First-principles data

crystal & symmetry & case & functional & remark & result \\
\hline
bare Cu(111) & - & tricarbonyl(trimethylenemethane)ruthenium adsorbed on a full inhibitor layer of pyridine (bound by pyridine → C5H4N* + ½ H2; 4.7 per nm²), 1.48 nm² cell, gas at 10 Pa & transition-state theory on rev-vdW-DF2//r2SCAN+rVV10 & not checked against measurements; with estimated vibrations & log10 of the equilibrium fractional coverage of the molecular (non-dissociated) precursor state at 250 °C, ignoring its reactions -10.4 \\
(3-dimethylaminopropyl)dimethylindium adsorbed on bare amorphous InGaZnO4 & - & intact molecule, surface coverage 0.86 nm^-2 & r2SCAN+rVV10 & not checked against measurements; partly dissociated, with a bond stretched by over 18%; one small patch, and a learned potential made the glass; at best metastable, as a reacted form is lower in r2SCAN+rVV10 & adsorbate binding energy E$_{b}$ (more negative = stronger binding) -2.10 eV \\
additional N atom in a-Ta$_{4}$N$_{5}$ & - & in one cell, at the highest saddle of the easiest endless path, with nearby atoms N 1.39, Ta 2.03, Ta 2.07, Ta 2.41 Å away & DFT (r2SCAN) & a learned potential made the glass; no mode is imaginary here, as the unstable one also moves the host & frequency of the lowest of three localized N vibrations with the host held fixed 286 cm-1; N local vibrational mode (LVM) frequency (middle of three, fixed host) 482 cm-1; N vib. freq. (highest of 3, fixed host) 893 cm-1 \\
clean Ru(0001) surface & - & reaction [C5H6O2]H* + Hf(NMe2)4 → [C5H6O2]Hf(NMe2)3* + HNMe2 (Hf(NMe2)4 = tetrakis(dimethylamido)hafnium) at a full inhibitor layer of acetylacetone (enol) (bound by Hacac → C5H7O2* + ½ H2; 2.5 per nm²), 1.57 nm² supercell, gas pressure 10 Pa & transition-state theory on rev-vdW-DF2//r2SCAN+rVV10 & not checked against measurements; with estimated vibrations & Arrhenius activation energy of the reaction from the adsorbed state at 250 °C 0.55 eV; decadic logarithm of the rate coefficient in s⁻¹ for reaction out of the adsorbed state at 250 °C 3.3; decadic logarithm of the reverse reaction rate constant, k in s⁻¹, at 250 °C 0.3; activation energy from the local Arrhenius slope for gaseous product desorption at 250 °C 0.72 eV; log10 of the desorption rate constant of the gaseous product in s⁻¹ at 250 °C 11.1; base-10 logarithm of the reactive sticking coefficient, 250 °C -8.9 \\
gas-phase dissociation InMe(PH3) → In(PH3) + CH3 & - & - & PBE0-D3(BJ)//ωB97X-D3(BJ) & not checked against measurements & dissociation energy at 0 K 2.15 eV \\
amorphous gallium zinc oxide with an atomic Ga:Zn ratio of 1:1 & - & Ga atom (bonded to 3 O and 1 H; to 4 O without the defect; 1.49 Å from the defect) at an O vacancy holding one H (charge -1; as H on metal; the missing O was bonded to 2 Ga and 2 Zn; nearest metals Ga at 1.5 Å, Ga at 1.6 Å, Zn at 1.9 Å, Zn at 2.4 Å and Zn at 2.9 Å) & DFT (r2SCAN) & such values missed their lab check; a learned potential made the glass; metals trap two of the electrons, and in HSE06 such forms are almost never as stable as charge +1 & C_Q(⁷¹Ga) 8.9 MHz; asymmetry parameter η of the electric field gradient tensor 0.88 \\
amorphous WO$_{3}$, OH coverage 4.1 nm⁻² (native WOx model) & - & reaction O-H* + Ru(tmm)(CO)3 → O-Ru(CO)3(tmm·H)* (Ru(tmm)(CO)3 = tricarbonyl(trimethylenemethane)ruthenium) at a full inhibitor layer of (dimethylamino)trimethylsilane (bound by SiMe3(NMe2) + H* → SiC3H9* + C2H7N; 2.7 per nm²), slab cell with a surface area of 1.46 nm² & optB88-vdW//r2SCAN+rVV10 & not checked against measurements; a higher saddle may lie on the way; one patch of a glass that a learned potential made & apparent barrier (transition state vs. separated reactants) 2.35 eV; activation energy E$_{a}$ referenced to the adsorbed state 2.98 eV; transition-state energy difference between the inhibited and uninhibited surfaces (inhibited − uninhibited, each at its best site) 2.23 eV \\
aqueous conversion of [Sb(C4H4O6)(OH)(H2O)] (seesaw, singlet, ligand bound by 1 alcohol O and 1 carboxyl O, protonated at alcohol O and carboxyl O) to [Sb(C4H4O6)(OH)] (trigonal pyramidal, singlet, ligand bound by 1 alcohol O and 1 carboxyl O, protonated at alcohol O and carboxyl O) & - & balanced by liquid water; ligand, in any protonation state: L-tartrate & ωB97M-V/SMD//B3LYP-D4 with no outer waters & not checked against measurements & standard Gibbs free energy change at 25 °C -1.6 kJ mol⁻¹ \\
uncovered (111) face of In$_{2}$O$_{3}$ in its bixbyite form & - & surface In atom (bonded to 5 O, and to S of the adsorbate; 0.8 Å below the adsorbate-free surface's top heavy atom; one of 2 alike) beside reacted EtSH (split into C2H5S (on In) and H (on O)), surface coverage 0.56 nm⁻² & PBEsol ΔSCF on r2SCAN+rVV10 geometries & its lab check passed, but had no case like this; its calibration, in a metal, may not carry over; other products may be lower & binding energy E$_{b}$ of the indium 3d5/2 level with respect to the vacuum level of the surface without adsorbates (calibrated to one measured line) 449.35 eV \\
gaseous SnF(OH)3 & - & - & PBE0-D3(BJ) & - & total dipole moment 1.23 D; orbital energy of the HOMO -9.54 eV; calculated HOMO-LUMO energy gap 7.35 eV; ZPE correction to the electronic energy 108.7 kJ mol⁻¹; entropy at 298 K and standard pressure 388 J/(mol K); harmonic vibrational frequency of the most intense IR band 3892 cm-1 \\
short-circuited Ru(0001)/Hf$_{0.5}$Zr$_{0.5}$O$_{2}$(111)/Ru(0001) capacitor with a polar Pca2_1 film & - & 6 cation planes thick, ordered alloy, hcp Ru strained to fit the film, abrupt single-domain model, polarization counted from cubic fluorite, with 1/4 O removed for each outermost cation at its top interface, polarized toward the top interface, at the interface that the polarization points away from & r2SCAN+rVV10 & not checked against measurements & interfacial separation (outermost film cations to first electrode plane) 2.88 Å; first-layer buckling of the electrode 0.14 Å; areal Bader charge density of the nearer half of the electrode 1.30 e/nm²; average net Bader charge of the outermost O in the film -1.24 e; height of the film's outermost O atom relative to its last cation plane 0.97 Å \\
SiOCN glass (H atomic fraction 11%, model stoichiometry Si$_{40}$O$_{40}$N$_{18}$C$_{10}$H$_{14}$) & - & reaction Si-N + H2 → Si-H + H-N of one molecule with one Si-N bond, lowest among the bonds of this kind examined & r2SCAN+rVV10 & this method missed its lab check on reaction energies; the glass is a bond-switching model & E(product) − E(empty glass) − E(free molecule) -0.27 eV \\
reaction TiF$_{4}$(a) → TiF$_{3}$(a) + F(a) on Al-terminated γ-TiAl(110) & - & - & RPBE//rev-vdW-DF2 & - & forward activation barrier from the adsorbed reactant 1.00 eV; E$_{a}$,app (from the gas-phase reactant) -0.49 eV \\
interstitial H2O (molecular or as 2 OH) in a-In-Ga-Zn-O with In:Ga:Zn = 1:3:2 & - & at a site beside a void where it rests at charge 0 as two hydroxyls, with O bonded to Ga at 1.86 Å, Zn at 1.94 Å, and O bonded to Ga at 1.87 Å & hybrid DFT (HSE06) & a learned potential made the glass; not checked against measurements, and a related check on crystals missed; one site in one model & energy change on splitting the molecule into two hydroxyl groups -0.47 eV \\
amorphous Al$_{2}$O$_{3}$ with 7.2 OH/nm² & - & reaction OH* + FC6H4NH2 → C6H5FN* + H2O, 1.11 nm² supercell, gas pressure 10 Pa & transition-state theory on rev-vdW-DF2//r2SCAN+rVV10 & this method missed its lab check on sticking probabilities; one patch of a glass that a learned potential made; the slab has a lower form & log10 of the net turnover frequency in s⁻¹ at 150 °C, neglecting competing reactions -4.4; log10 of the net turnover frequency in s⁻¹ at 250 °C, neglecting competing reactions -3.7; log10 of the net turnover frequency in s⁻¹ at 350 °C, neglecting competing reactions -3.4; log10 of the net turnover frequency in s⁻¹ at 450 °C, neglecting competing reactions -3.2 \\
YCu & Pm-3m & r2SCAN structure & PBEsol + Boltzmann transport with a constant mean free path & the same calculation in r2SCAN missed its lab check & Hall carrier density at 295 K from the absolute value of the average Hall coefficient 4.53 ×10²² cm⁻³; Hall mobility per nm of mean free path at 295 K 1.20 cm²/Vs \\
Pca2₁ ZrO$_{2}$ with 6.25% Sc on cation sites, compensated by vacancies on 1.56% of O sites & - & (111)-oriented film at -2% epitaxial strain, biaxial, one Zr$_{30}$Sc$_{2}$O$_{63}$ special quasirandom structure, uniform switching through the Pbcm phase, oxygen ions passing through the cation planes & DFT (PBEsol) & the same calculation in r2SCAN+rVV10 missed its lab check; real films switch at far lower fields & forward intrinsic coercive field (maximum-slope estimate from the switching path) 14.3 MV/cm; backward intrinsic coercive field (maximum-slope estimate from the switching path) 13.8 MV/cm \\
B* on Mo(321) & - & - & optB88-vdW//rev-vdW-DF2 & the same calculation in rev-vdW-DF2 missed its lab check & formation energy relative to BH$_{3}$(g) and H$_{2}$(g) -1.18 eV \\
amorphous Si$_{3}$N$_{4}$ film surface with NH$_{2}$ and NH site densities of 4.3 and 4.3 nm⁻², respectively & - & reaction [C2H3O2]* + HfCl4 → Cl* + [C2H3O2]HfCl3 at a full inhibitor layer of acetic acid (bound by AcOH + NH2* → C2H3O2* + NH3; 4.3 per nm²), less one molecule per cell,, 1.16 nm² supercell, gas pressure 10 Pa & transition-state theory on r2SCAN+rVV10 & not checked against measurements; its edge-sharing tetrahedra may be unusually reactive; one patch of a glass that a learned potential made; the slab has a lower form; with estimated vibrations & log10 of the net turnover frequency in s⁻¹ at 150 °C, neglecting competing reactions -15.7; log10 of the net turnover frequency in s⁻¹ at 250 °C, neglecting competing reactions -10.2; log10 of the net turnover frequency in s⁻¹ at 350 °C, neglecting competing reactions -6.5 \\
TaN & P-6m2 & free-standing 1.78 nm thick (10-10) film, 14 atomic layers, unlike faces with the top one Ta-terminated, 300 K, current along [0001] & PBEsol + non-self-consistent spin-orbit coupling on rescaled r2SCAN geometries & not checked against measurements & width-normalised ballistic conductance for a chemical potential shift of -0.2 eV 9.37 G₀/nm; width-normalised ballistic conductance for a chemical potential shift of -0.1 eV 9.33 G₀/nm; width-normalised ballistic conductance for a chemical potential shift of +0.1 eV 5.35 G₀/nm; width-normalised ballistic conductance for a chemical potential shift of +0.2 eV 4.49 G₀/nm \\
lone Sn atom on free-standing trigonal-prismatic (1H) monolayer MoS$_{2}$ with two O replacing the stacked S pair of one column & - & - & HSE06+rVV10 on r2SCAN+rVV10 geometries & not checked against measurements; assumes that the spin changes freely & through-plane migration barrier across the sheet from the landing site 4.75 eV \\
Si(OEt)4 adsorbed on bare rutile SnO2(110) & - & intact molecule, surface coverage 0.78 nm^-2 & r2SCAN+rVV10 & at best metastable, as a reacted form is lower in r2SCAN+rVV10 & adsorption-induced deformation energy of the surface 0.39 eV; adsorbate strain energy (distortion/interaction analysis) 0.57 eV; interaction energy of the deformed adsorbate and surface -3.71 eV; E$_{c}$^nl contribution to E$_{ads}$ -0.88 eV \\
hexagonal Ti$_{2}$AlN & P6$_{3}$/mmc & diffusion of interstitial hydrogen, H in 1-fold N coordination at the rate-determining saddle point for three-dimensional diffusion & DFT (r2SCAN) & - & Bader charge on H 0.16 e; hydrogen atomic volume V from Bader partitioning 1.9 Å^3 \\
Cl-terminated Si$_{0.5}$Ge$_{0.5}$(100)-(2×1) with one Cl per dimer atom & - & etch step (*Ge)(*Si)GeCl2 + Cl2(g) → (*Si)GeCl3 + *GeCl (Cl2 breaking the Ge-Ge back bond; once the site has reacted with 1 Cl2), at the Ge that starts bonded to Cl at 2.18, Cl at 2.27, Si at 2.44 and Ge at 2.52 Å, whose 2.52 Å bond breaks, 1.22 nm² cell & r2SCAN+rVV10 & not checked against measurements; includes the strain of a crowded layer; one random arrangement of the alloy & reactant adsorption energy (negative if bound) -0.06 eV; relative energy of the product (separated reactants = 0) -1.93 eV \\
dissociation of adsorbed TiHN into adsorbed TiH and adsorbed N on the N/Ti-terminated (100) surface of TiN & - & - & optB88-vdW//rev-vdW-DF2 & the same calculation in rev-vdW-DF2 missed its lab check; the saddle has no imaginary mode on a rigid slab & forward activation barrier from the adsorbed reactant 3.27 eV \\
clean W(110) surface & - & C atom (bonded to H and 2 N, and to W of the surface) of intact adsorbed imidazole, surface coverage 0.88 nm⁻² & RPBE ΔSCF on r2SCAN+rVV10 geometries & not checked against measurements & core-level C 1s binding-energy shift (relative to C bonded to H and 2 N in gaseous imidazole, after adding the adsorbate-free surface's work function) -1.85 eV \\
slab model of the tetragonal ZrO$_{2}$ (001) surface (P42/nmc, free-standing, 3 cation layers) & - & Miller indices referred to a 3.6 × 3.6 × 5.2 Å cell, clean surface & HSE06 on r2SCAN+rVV10 geometries & not checked against measurements; the k-mesh can miss a band edge & EA (bulk band edge, mean of both faces) 2.92 eV \\
alpha-gallium nitride & - & Zn$_{\mathrm{Ga}}$–B$_{\mathrm{Ga}}$ center, charge -1, C1 symmetry, local vibrational mode: the 3rd highest of 8 & DFT (r2SCAN) & may lie within the host's longitudinal optical band & harm. freq. 751 cm-1; harmonic wavenumber ν̃ after ¹¹B → ¹⁰B isotope substitution of the defect boron atom 762 cm-1 \\
non-crystalline In–Ga–Zn oxide with [In]:[Ga]:[Zn] = 4:2:3 & - & In atom (bonded to 5 O; 3.73 Å from the defect) at an O vacancy holding one H (charge +1; as H on metal; the missing O was bonded to 1 In, 1 Ga and 2 Zn; nearest metals Zn at 1.9 Å, Zn at 2.0 Å, Ga at 2.9 Å, Ga at 3.0 Å and In at 3.7 Å) & DFT (r2SCAN) & such values missed their lab check, which had only other elements; a learned potential made the glass; includes a lasting rearrangement of the glass & ¹¹⁵In NQCC (C_Q) 187 MHz; asymmetry parameter η of the electric field gradient tensor 0.87 \\
Si-N bond scission by aqueous H$_{2}$SO$_{4}$ in Si(NHSiH$_{3}$)$_{2}$(OH)-NHSiH$_{3}$ (a model cluster for Si3N4) & - & 3 extra explicit H2O, [preassociated etchant] = 1 M, associative mechanism & LC-ωPBE-D3(BJ)/SMD//B3LYP-D4 & this method missed its lab check & G(TS3, Si-N breaking) − ΣG(isolated reactants) at 25 °C 9.4 kJ mol⁻¹; free energy of the product complex with respect to the isolated reactants at 25 °C -41.1 kJ mol⁻¹ \\
interstitial H in amorphous In-Zn oxide (In:Zn = 1:3) & - & 153-atom sample no. 4, Fermi level at the conduction band minimum, against ½H2 & DFT (r2SCAN) & a learned potential made the glass; not checked against measurements; the trap may ionise in a larger cell; includes a lasting rearrangement of the glass & formation energy of a hydroxyl with two nearby trapped electrons at the most stable site in charge state -1 1.17 eV \\
amorphous Ta2O5 & - & reaction Ta-O + H2 → Ta-H + H-O of one molecule with one Ta-O bond, at one 1.92 Å bond picked for a low transition state, with the attacked Ta bonded to 5 O, and the leaving O to 2 Ta at an angle of 132° to the bond, before the molecule comes & r2SCAN+rVV10 & a learned potential made the glass & net atomic charge on the attacked Ta (Bader) 2.96 e; AIM charge on the departing oxygen atom -1.17 e \\